{"formula": "KOsOCl4", "case": "rubidium substituting for potassium in a sheet, 1 in 4", "xc": "PBEsol", "work function [eV]": 6.62}
{"formula": "(001) V11Mo surface", "sg": "Immm, No. 71", "case": "6.3 Å film", "xc": "r2SCAN", "calculated band gap [eV]": 0.00}
{"formula": "(10-10) LiTl2TiCl6 surface", "sg": "P-3m1, No. 164", "case": "11.9 Å film", "xc": "PBEsol", "density of states within about 0.2 eV of the Fermi level [states/eV per atom]": 0.611, "spin polarisation near the Fermi level [%]": 99.99, "largest spin moment on one atom [μB]": 0.801}
{"formula": "FeGaGe", "sg": "Fddd", "case": "Sn substituting for Ge, 25% Sn", "xc": "HSE06", "density of states within about 0.4 eV of the Fermi level [states/eV per atom]": 0.329, "spin polarisation near the Fermi level [%]": -3.60, "net spin moment of the cell [μB]": 10.46, "largest spin moment on one atom [μB]": 2.963}
{"formula": "Ba2Au4AgGa3", "sg": "P-4m2, No. 115", "case": "germanium substituting for gallium (4-fold site), 1 in 12", "xc": "MS0", "density of states within about 0.4 eV of the Fermi level [states/eV per atom]": 0.462}
{"formula": "Rb2CdF2Cl2", "sg": "I4/mmm", "case": "(100) surface, 6.9 Å film", "xc": "r2SCAN+D3(BJ)-ATM", "surface energy [J/m²]": 0.39}
{"formula": "Ag2Al2SSe3", "sg": "C2, No. 5", "xc": "rVV10", "calculated band gap [eV]": 1.23}
{"formula": "MnFeNiGa", "sg": "F-43m", "xc": "HSE06", "calculated band gap [eV]": 0.00}